## H₂PO₄⁻-mediated Si–N bond breaking in the Si(NH₂)₃-NH₂ cluster model of silicon nitride in water, with 3 extra explicit water molecules and 1 M etchant, via an associative route
ωB97M-V/SMD//B3LYP-D4 results
remark: this method missed its lab check
electronic energy of the reactant complex relative to the separated reactants: -54.4 kJ/mol
electronic energy of the first transition state relative to the separated reactants (Si-O forms): -35.6 kJ/mol
electronic energy of the first intermediate relative to the separated reactants (adduct): -89.8 kJ/mol
electronic energy of the second intermediate relative to the separated reactants (adduct): -94.6 kJ/mol
electronic energy of the second transition state relative to the separated reactants (Si-N breaks): -75.4 kJ/mol
electronic energy of the product complex relative to the separated reactants: -157.5 kJ/mol

## OSG (SiCOH) with two methyl groups per three Si atoms (modeled as Si₂₇C₁₈O₄₅H₅₄), one N2 molecule, at the minimum-energy site of one simulation cell, centre 2.72 Å from the closest atom of the guest-free glass, closest contact N···H = 2.64 Å
rev-vdW-DF2 on r2SCAN+rVV10 geometries results
remark: not checked against measurements; the glass is a bond-switching model
solution energy (from the free gas, negative if bound): -0.21 eV

## trigonal W₂C [P3̄1m], Ni dissolved, chemical potentials bounded by the elemental phases or spontaneous vacancy formation, competing compounds not considered
RPBE on r2SCAN geometries results
remark: the same calculation in r2SCAN missed its lab check
equilibrium activation energy of diffusion by W vacancies, from its most stable site (W-rich): 3.89 eV
equilibrium activation energy of diffusion by W vacancies, from its most stable site (C-rich): 3.84 eV

## Ga-Zn-O in the amorphous phase (Ga:Zn at. ratio 2:1), Zn atom (bonded to 4 O and 1 H; to 4 O without the defect; 1.92 Å from the defect) at interstitial H (charge -1; as H on metal; nearest metals Zn at 1.7 Å, Zn at 1.8 Å, Zn at 1.9 Å, Ga at 3.1 Å and Ga at 3.5 Å)
r²SCAN results
remark: not checked against measurements; a learned potential made the glass; usually not the lowest form at this charge; includes a lasting rearrangement of the glass; without the cell's charged background, about 0.2 eV higher per unit of positive charge; with the core hole its sign may differ
initial-state Zn 1s binding-energy shift (relative to its element's mean in the defect-free film): 0.19 eV
initial-state Zn 1s binding-energy shift (relative to the same atom without the defect): 0.21 eV

## one additional O atom incorporated in an amorphous Ta₅₀N₃₂O₁₈ matrix, zero-point energy omitted, average of the model structures
PBEsol on rescaled r2SCAN geometries results
remark: not checked against measurements; a learned potential made the glass
solution energy at the most stable site (per atom, from triplet O2 gas): -4.15 eV

## bare (111)-oriented copper surface, surface Cu atom (bonded to 9 Cu, and to Cl of the adsorbate; level with the adsorbate-free surface's top heavy atom; one of 3 alike) beside reacted ZnCl2 (split into ClZn (on Cu) and Cl (on Cu)), surface concentration Γ = 1.14 nm⁻²
r2SCAN on r2SCAN+rVV10 geometries results
remark: other products may be lower
Bader charge of Cu (ground state): 0.14 e
Bader charge of Cu (with the core hole, counting its charge): 0.64 e

## the reaction CH3C(CH3)OH* → CH3C(CH2)OH* + H* on Ru(0001)
rev-vdW-DF2 results
C-H distance in the transition state (breaking bond): 1.54 Å
magnitude of the transition state's imaginary frequency (rigid slab): 936 cm-1
net Bader charge on the adsorbate in the transition state: -0.27 e
zero-point correction to the forward barrier: -0.14 eV

## the reaction SiIOC(CH3)(CHC(CH3)(O))* → acac* + SiI* on Si-terminated MnP-type RhSi(011) (axes b < a < c), acac: acetylacetonate
r2SCAN+rVV10//rev-vdW-DF2 results
remark: not checked against measurements
reaction energy (each species adsorbed separately): 1.04 eV

## H₃O⁺-assisted hydrolytic B–F bond scission in aqueous [B(OH)F₂–F]⁻, 3 additional explicit water molecules, 1 M etchant, dissociative pathway
PBE0-D3(BJ)/SMD//B3LYP-D4 results
remark: this method missed its lab check; no saddle was found, so a constrained structure stands in for it
Gibbs energy of the second transition state relative to the separated reactants (B-O forms, 25 °C): 68.0 kJ/mol

## cubic W [Im3̄m], relaxed [100] tensile loading at a fixed hydrostatic pressure of −2 GPa, stress and strain measured from equilibrium at that pressure
r²SCAN results
transverse strain (along [010], at 15% tensile strain): -4.4 %
transverse strain (along [010], at 17.5% tensile strain): -5.2 %
transverse strain (along [010], at 20% tensile strain): -6.3 %

## amorphous In-Ga-Zn oxide (In:Ga:Zn = 10:1:1), O atom (bonded to 4 In at 2.07 to 2.41 Å), defect-free, quenched sample 4
HSE06 on r2SCAN geometries results
remark: such values missed their lab check; a learned potential made the glass
quadrupole coupling C_Q of ¹⁷O: -1.56 MHz

## low-density a-InGaZnO₄ (ρ = 5.53 g/cm³), O atom (bonded to 1 In, 1 Ga and 1 Zn at 1.81 to 2.10 Å) (the higher in coupling of 2 such), defect-free, melt-quenched sample 1
HSE06 on r2SCAN geometries results
remark: such values missed their lab check; a learned potential made the glass
quadrupole coupling C_Q of ¹⁷O: 5.25 MHz

## cubic Al [Fm3̄m], cleavage fracture along a (111) sheet of He_i defects, helium sheet concentration 3.63/nm², equivalent to 1 in every 4 primitive planar cells, neutral supercell, split at an interlayer distance of 2.30 Å
PBEsol on rescaled r2SCAN geometries results
remark: not checked against measurements; the guests by themselves already part the crystal
change in the rigid work of separation per He atom (from the pure crystal's): -2.20 eV
peak traction (in rigid separation, estimated at r2SCAN's peak opening): 4.17 GPa
relative change in the peak traction (from the pure crystal's, estimated at r2SCAN's peak opening): -65.6 %

## cubic La₄As₃ [I4̄3d], r2SCAN-relaxed structure
r2SCAN + Boltzmann transport with a constant relaxation time results
remark: this method missed its lab check on Hall coefficients for a constant mean free path; without dispersion, so weakly bound layers or chains may lie too far apart; the mean Hall coefficient's sign depends on the scattering that is assumed
ordinary weak-field Hall coefficient at 295 K (negative if electron-like): 2.72 ×10⁻¹⁰ m³/C

## zinc blende SiGe, missing silicon atom, an ordered alloy, charge -3, spin 1/2, about C2v symmetry, nucleus: Si with 4 Ge at 2.41 to 2.47 Å, 2.47 Å from the atom with the most spin, mean of 2 alike
r2SCAN on HSE06 geometries results
net spin on the atom (in its Voronoi cell): 0.067 electrons

## rutile TiO2 with 1 La for Ti and 1 interstitial H in 8 formula units, lowest arrangement found, stress-free, space group P1
r2SCAN+rVV10 results
remark: not checked against measurements; the rutile cell is partly reconstructed
effective coordination number of La: 5.9
largest displacement of La from its ideal site: 0.52 Å
largest displacement of O from its ideal site: 0.53 Å
mean bond length of H: 0.968 Å
shortest bond of H: 0.968 Å
effective coordination number of H: 1